Calculated properties

Compound; Theory; Result
O on Se's site in free-standing monolayer InSe; r2SCAN+rVV10; most stable charge with Fermi level in mid gap 0.00 e
double O substitution at adjacent upper and lower S sites of an isolated 2H-MoS2 monolayer; r2SCAN+rVV10; most stable charge with Fermi level in mid gap 0.00 e
OH substituting for Se in freestanding monolayer 2H-WSe2; r2SCAN+rVV10; most stable charge with Fermi level in mid gap 1 e
vacancy–impurity complex Al_B–V_N in 2D h-BN (free-standing monolayer); DFT-HSE06; "most stable charge with Fermi level in mid gap 0.00 e; highest stable charge 1 e; lowest stable charge -1 e"
substrate-free 1L 2H-MoSe2 with one Cr adatom; dielectric-dependent range-separated hybrid r2SCAN; "most stable charge with Fermi level in mid gap 1 e; highest stable charge 1 e; lowest stable charge 0.00 e"
an adatom of Se on free-standing monolayer 1T-HfSe2; rev-vdW-DF2; most stable charge with Fermi level in mid gap 0.00 e
vanadium on W's site in free-standing monolayer WS2 (2H) under 2% biaxial compression; dielectric-dependent range-separated hybrid r2SCAN; "most stable charge with Fermi level in mid gap -1 e; highest stable charge 1 e; lowest stable charge -1 e"
Zr_Mo+V_Te defect complex in free-standing 2H-MoTe2 single layer; dielectric-dependent range-separated hybrid r2SCAN; "most stable charge with Fermi level in mid gap -1 e; highest stable charge 1 e; lowest stable charge -2 e"